DFT results

Q: What does r²SCAN give for C15 LuFe2 (Fd-3m)?
A: The cohesive energy is 4.59 eV per atom.

Q: What does r2SCAN+rVV10 give for CsCdInTe3 (C2/c)?
A: The cohesive energy is 2.83 eV per atom.

Task: estimate the RPA result for Cr3B4 (Immm) (on the r2SCAN structure).
Answer: cohesive energy 5.16 eV per atom

Q: What does r²SCAN give for gamma-lithium aluminate?
A: The cohesive energy is 5.67 eV per atom.

Q: What does RPA give for tetragonal lithium tetraborate (I41cd, #110) (geometry optimized with r2SCAN)?
A: The cohesive energy is 5.90 eV per atom.

Q: What does r2SCAN+rVV10 give for B2 ZrRu (Pm-3m, #221)?
A: The cohesive energy is 7.05 eV per atom.

Task: estimate the AFQMC result for scheelite-type calcium molybdate (I41/a, #88) (geometry optimized with r2SCAN).
Answer: cohesive energy 5.88 eV per atom

Task: estimate the r2SCAN+rVV10 result for AlV4S8 (F-43m).
Answer: cohesive energy 4.93 eV per atom